When 1L-MoSe2 on 1L-WSe2 (R-type, AbA CaC) (ABC notation starting at the bottom, uppercase for anion sites, common lattice imposed by strain, perpendicular applied field D/ε0, negative downward, structure not re-relaxed under the field) is calculated with r²SCAN+rVV10 (remark: not checked against measurements), the energy relative to AbA BcB stacking at 2 V/nm is 0.05 meV per unit cell.
When a bilayer of MoSSe (S-Mo-Se from the bottom) on MoSSe (Se-Mo-S from the bottom) midway between AbA BcB and AbA CaC stacking (site order bottom to top, uppercase = anion, E_ext = D/ε0 along +z (up), fixed ions) is calculated with r²SCAN+rVV10 (remark: not checked against measurements), the energy relative to AbA BcB stacking at 2 V/nm is 15.16 meV per unit cell.
We ran rev-vdW-DF2 on a bilayer of WSSe (Se-W-S from the bottom) on WSSe (S-W-Se from the bottom) midway between AbA BcB and AbA CaC stacking (site order bottom to top, uppercase = anion, E_ext = D/ε0 along +z (up), fixed ions) (remark: not checked against measurements) and found that its energy relative to AbA BcB stacking at 2 V/nm is 14.00 meV per unit cell.